Simulation summary

Task: estimate the transition-state theory on optB88-vdW//r2SCAN+rVV10 result for H2 adsorbed on pristine (100) surface of TiN (at a gas pressure of 10 Pa, in a 1.16 nm² simulation cell) (remark: not checked against measurements).
Answer: log10 of the equilibrium fractional coverage by the intact molecule, ignoring reactions (250 °C) -8.6

Task: estimate the r2SCAN-D4//ωB97X-D3(BJ) result for the gas-phase electron–C2HF5 collision process yielding the CF3CHF⁺ fragment ion, a neutral F atom and 2 free electrons (parent molecule: pentafluoroethane).
Answer: thermochemical threshold energy at 0 K 14.61 eV

Task: estimate the r2SCAN+rVV10//rev-vdW-DF2 result for the dissociation of adsorbed SiCl3 into adsorbed SiCl2 and Cl on Cu(111) (remark: not checked against measurements).
Answer: reaction energy (each species adsorbed separately) -0.22 eV

Task: estimate the r²SCAN result for D019 Al3Y(0001) under a thin melt-quenched TiN layer (layer of 44 atoms per nm², mean of 2 samples, 137 Å² surface cell) (remark: a learned potential made the layer).
Answer: mean Al-N bond length between added atoms and the substrate 2.02 Å, mean Al-Ti bond length between added atoms and the substrate 2.92 Å, mean Y-N bond length between added atoms and the substrate 2.39 Å and mean Y-Ti bond length between added atoms and the substrate 3.29 Å